Simulation summary

Crystal; Symmetry; System; measured; Functional; Remark; Result
cubic SrTiO3; Pm-3m; neutral Ti vacancy, 40-atom cell; undoped SrTiO3 (Pm-3m): band gap = 3.2 eV (bulk); PBE; doubtful: the moment doesn't fit the electron count, so bands are partly filled on this k-mesh; "calculated largest eigenvalue gap in the neighborhood of the Fermi level 1.617 eV; calculated energy gap between occupied and unoccupied states 0.000 eV"
Cd3HgS2Se2; Pmm2; P substituting for S (next to 2 Cd and 2 Hg), 1 in 8; -; r2SCAN; -; "calculated largest eigenvalue gap in the neighborhood of the Fermi level 0.710 eV; calculated energy gap between occupied and unoccupied states 0.000 eV"
ordered Sn₀.₅Ge₁.₅SiN₄; Pm; -; -; HSE06@PBE; -; "calculated largest eigenvalue gap in the neighborhood of the Fermi level 3.345 eV; calculated energy gap between occupied and unoccupied states 3.345 eV"
ordered SnSe₁.₂₅S₀.₇₅; Cm; neutral selenium-on-tin antisite defect (next to 3 S and 3 Se), cell size N_atoms = 24; -; HSE06@PBE; -; "calculated largest eigenvalue gap in the neighborhood of the Fermi level 1.088 eV; calculated energy gap between occupied and unoccupied states 1.088 eV"
RbO3Cl; R3m; Sr substituting for Rb, 25% Sr; -; PBE; -; "calculated largest eigenvalue gap in the neighborhood of the Fermi level 3.955 eV; calculated energy gap between occupied and unoccupied states 0.233 eV"
β-silicon nitride; P6₃/m; substitutional indium on the silicon site, 1 in every 12 substituted; undoped Si3N4 (amorphous): band gap = 5.0 eV (stoichiometric); HSE06; doubtful: the moment doesn't fit the electron count, so bands are partly filled on this k-mesh; "calculated largest eigenvalue gap in the neighborhood of the Fermi level 4.940 eV; calculated energy gap between occupied and unoccupied states 0.000 eV; total magnetization of the cell 0.736 Bohr magnetons; highest spin moment of any atom 0.247 Bohr magnetons"
ordered GaSe₀.₇₅S₀.₂₅; -; nanosheet; -; HSE06; -; "calculated largest eigenvalue gap in the neighborhood of the Fermi level 3.066 eV; calculated energy gap between occupied and unoccupied states 3.066 eV"
silica; I4̄m2; -; SiO2 (quartz, P3121): band gap = 9.0 eV (approximate); HSE06; -; "calculated largest eigenvalue gap in the neighborhood of the Fermi level 7.382 eV; calculated energy gap between occupied and unoccupied states 7.382 eV"